Formula; Symmetry; Case; Theory; Calculated band gap [eV]
Cu2Eu2SiGe; #187; -; r2SCAN; 0.00
SrZnC2O6; R-3; -; HSE06; 6.01
CoZn2MnSe4; #111; under uniaxial strain of +0.75% in the [001] direction; PBEsol+DMFT; 1.61
NiSn; P63/mmc; +0.75% uniaxial strain along [0001]; HSEsol; 0.00
Hg5CdS4Te2; #156; -; r2SCAN; 0.00
ZnSr3N; #221; -; HSE06; 0.00
Ag2O3; Fdd2; +1.5% uniaxial strain along [001]; AM05; 0.42
InTlBr3; #146; -; DD-r2SCANH; 2.38
Rb3WO3F3; R3; +3% shear strain between [1-100] and [11-20]; r2SCAN+D3(BJ); 5.02
Sc2N; #141; -; HSE12s; 0.00
RbBrCl2; #166; -; HSE06; 3.77
TiBaN2; #129; -; HSE06; 1.69